Calculated properties

We ran transition-state theory on optB88-vdW//r2SCAN+rVV10 on H2 adsorbed on Si(100)-(2×1), with one H on each dimer atom, carrying the product of Si-H* + Ru(cymene)(chd) → Si-Ru(cymene)(chd·H)* (1.18 nm² cell, gas at 10 Pa) (remark: not checked against measurements; the precursor's own reaction is doubtful) and found that its log10 of the equilibrium fractional coverage by the intact molecule at 250 °C, ignoring reactions is -6.5.

We ran transition-state theory on rev-vdW-DF2//r2SCAN+rVV10 on (1,3-cyclohexadiene)(methylcyclopentadienyl)iridium adsorbed on a full inhibitor layer of aniline (bound by aniline → C6H6N* + ½ H2; 5.4 per nm²), less one molecule per cell, on bare Cu(111) (1.48 nm² cell, gas at 10 Pa) (remark: not checked against measurements; with estimated vibrations) and found that its log10 of the equilibrium fractional coverage by the intact molecule at 250 °C, ignoring reactions is -9.9.

When H2 adsorbed on methylated amorphous SiO2 (a model of SiOCH), with 2.8 Si-CH3 and 1.4 OH per nm², carrying the product of O-H* + CoCp(CO)2 → O-Co(CO)2* + CpH (surface cell area 1.45 nm², p = 10 Pa) is calculated with transition-state theory on rev-vdW-DF2//r2SCAN+rVV10 (remark: not checked against measurements; a structure isn't fully relaxed; one patch of a glass that a learned potential made; the slab may have a lower form), the log10 of the equilibrium fractional coverage by the intact molecule at 250 °C, ignoring reactions is -9.4.

When tetrakis(ethylmethylamido)hafnium adsorbed on Ru(0001), with a full layer of H in fcc hollows (1.01 nm² cell, gas at 10 Pa) is calculated with transition-state theory on optB88-vdW//r2SCAN+rVV10 (remark: not checked against measurements; another reaction may be faster; crowded by its periodic images), the log10 of the equilibrium fractional coverage by the intact molecule at 250 °C, ignoring reactions is -2.4.

When tetrakis(dimethylamido)hafnium adsorbed on a full inhibitor layer of FC6H4NH2 (bound by FC6H4NH2 + OH* → C6H5NF* + H2O; 3.3 per nm²), less one molecule per cell, on non-crystalline HfO2 with 6.7 surface OH groups per square nanometer (surface cell area 1.19 nm², p = 10 Pa) is calculated with transition-state theory on r2SCAN+rVV10 (remark: not checked against measurements; one patch of a glass that a learned potential made; with estimated vibrations), the log10 of the equilibrium fractional coverage by the intact molecule at 250 °C, ignoring reactions is -4.6.

We ran transition-state theory on optB88-vdW//r2SCAN+rVV10 on trimethylindium adsorbed on a full inhibitor layer of butanethiol (bound by BuSH → C4H9S* + ½ H2; 5.6 per nm²), less one molecule per cell, on clean TiN(100) surface (surface cell area 1.78 nm², p = 10 Pa) (remark: not checked against measurements; its electronic state is in doubt; the reference layer relaxed to a lower form; with estimated vibrations) and found that its log10 of the equilibrium fractional coverage by the intact molecule at 250 °C, ignoring reactions is -7.7.

When bis(ethylcyclopentadienyl)ruthenium adsorbed on a full inhibitor layer of butanethiol (bound by BuSH + OH* → C4H9S* + H2O; 4.1 per nm²), less one molecule per cell, on amorphous MoO3 with 4.1 OH per nm² (a model of molybdenum's native oxide) (1.46 nm² cell, gas at 10 Pa) is calculated with transition-state theory on optB88-vdW//r2SCAN+rVV10 (remark: not checked against measurements; one patch of a glass that a learned potential made; with estimated vibrations), the log10 of the equilibrium fractional coverage by the intact molecule at 250 °C, ignoring reactions is -1.9.

When HfCl4 adsorbed on a full inhibitor layer of (3-aminopropyl)triethoxysilane (bound by APTES → SiC9H22NO3* + H*; 1.7 per nm²) on amorphous Si3N4 with 4.3 NH2 and 4.3 NH per 100 Å² of surface (surface cell area 1.16 nm², p = 10 Pa) is calculated with transition-state theory on rev-vdW-DF2//r2SCAN+rVV10 (remark: not checked against measurements; one patch of a glass that a learned potential made; the reference layer relaxed to a lower form; the slab has a lower form; with estimated vibrations), the log10 of the equilibrium fractional coverage by the intact molecule at 250 °C, ignoring reactions is 0.0.

We ran transition-state theory on rev-vdW-DF2//r2SCAN+rVV10 on tetrakis(dimethylamido)hafnium adsorbed on a full inhibitor layer of (dimethylamino)trimethylsilane (bound by SiMe3(NMe2) → SiC3H9* + C2H6N*; 1.2 per nm²), less one molecule per cell, on W(110), with half a layer of O in threefold hollows (2×1) (1.70 nm² cell, gas at 10 Pa) (remark: not checked against measurements; with estimated vibrations) and found that its log10 of the equilibrium fractional coverage by the intact molecule at 250 °C, ignoring reactions is 0.0.

We ran transition-state theory on HSE06-D3(BJ)//r2SCAN+rVV10 on tricarbonyl(trimethylenemethane)ruthenium adsorbed on OH/H2O-terminated GaN(0001), with OH on 3/4 and H2O on 1/4 of the topmost Ga atoms (surface cell area 1.05 nm², p = 10 Pa) (remark: not checked against measurements; the polar slab has an unscreened field; the slab has a lower form) and found that its log10 of the equilibrium fractional coverage by the intact molecule at 250 °C, ignoring reactions is -8.8.

We ran transition-state theory on optB88-vdW//r2SCAN+rVV10 on H2O adsorbed on a full inhibitor layer of trimethoxy(propyl)silane (bound by Si(nPr)(OMe)3 + H* → SiC5H13O2* + CH4O; 2.0 per nm²) on amorphous WO3 with 4.1 OH per nm² (a model of tungsten's native oxide) (1.46 nm² cell, gas at 10 Pa) (remark: r2SCAN+rVV10 missed its lab check on layers' densities and losses; one patch of a glass that a learned potential made) and found that its log10 of the equilibrium fractional coverage by the intact molecule at 250 °C, ignoring reactions is -7.9.

We ran transition-state theory on optB88-vdW//r2SCAN+rVV10 on MoOCl4 adsorbed on Ge(100)-(2×1):H with one H per dimer atom (surface cell area 1.28 nm², p = 10 Pa) (remark: not checked against measurements; an electron probably moves on adsorption) and found that its log10 of the equilibrium fractional coverage by the intact molecule at 250 °C, ignoring reactions is -2.2.

When MoCl5 adsorbed on a full inhibitor layer of aniline (bound by aniline + OH* → C6H6N* + H2O; 3.8 per nm²) on disordered RuO2 on Ru(0001) with an OH density of 3.8 nm⁻² (ruthenium native-oxide model) (surface cell area 1.57 nm², p = 10 Pa) is calculated with transition-state theory on r2SCAN+rVV10 (remark: not checked against measurements; one patch of a glass that a learned potential made; the adsorbed precursor is ionized, so this holds only at about one per cell; with estimated vibrations), the log10 of the equilibrium fractional coverage by the intact molecule at 400 °C, ignoring reactions is -5.4.

When MoO2Cl2 adsorbed on a full inhibitor layer of pyridine (bound by pyridine → C5H4N* + ½ H2; 4.6 per nm²) on bare molybdenum(110) (surface cell area 1.54 nm², p = 10 Pa) is calculated with transition-state theory on r2SCAN+rVV10 (remark: not checked against measurements; it binds more strongly between the inhibitors; the adsorbed precursor is ionized, so this holds only at about one per cell; with estimated vibrations), the log10 of the equilibrium fractional coverage by the intact molecule at 400 °C, ignoring reactions is -3.6.

When Mo(CO)6 adsorbed on Si0.5Ge0.5(100) with Si-OH and Ge-H on every dimer, zigzagging between the two sides of the row (surface cell area 1.22 nm², p = 10 Pa) is calculated with transition-state theory on r2SCAN+rVV10 (remark: not checked against measurements; one random arrangement of the alloy), the log10 of the equilibrium fractional coverage by the intact molecule at 250 °C, ignoring reactions is -7.9.

We ran transition-state theory on rev-vdW-DF2//r2SCAN+rVV10 on MoO2Cl2 adsorbed on a full inhibitor layer of pyridine (bound by pyridine → C5H4N* + ½ H2; 5.2 per nm²), less one molecule per cell, on distorted cubic TaN(100), bare (surface cell area 1.54 nm², p = 10 Pa) (remark: not checked against measurements; its electronic state is in doubt; the ideal slab's distortion is peculiar to this cell; with estimated vibrations) and found that its log10 of the equilibrium fractional coverage by the intact molecule at 400 °C, ignoring reactions is 0.0.

We ran transition-state theory on r2SCAN+rVV10 on MoO2Cl2 adsorbed on a full inhibitor layer of acetylacetone (enol) (bound by Hacac + OH* → C5H7O2* + H2O; 2.8 per nm²), less one molecule per cell, on model of the native oxide film on cobalt, wurtzite CoO(0001) with bridging OH at a surface density of 5.7 nm⁻² (surface cell area 1.40 nm², p = 10 Pa) (remark: not checked against measurements; with estimated vibrations) and found that its log10 of the equilibrium fractional coverage by the intact molecule at 400 °C, ignoring reactions is 0.0.

We ran transition-state theory on ωB97M-V//r2SCAN+rVV10 on H2 adsorbed on amorphous Al2O3 with 7.2 OH per nm², carrying the product of O-H* + CoCp(CO)2 → O-Co(CO)2* + CpH (1.11 nm² cell, gas at 10 Pa) (remark: not checked against measurements; one patch of a glass that a learned potential made; the slab has a lower form) and found that its log10 of the equilibrium fractional coverage by the intact molecule at 250 °C, ignoring reactions is -8.1.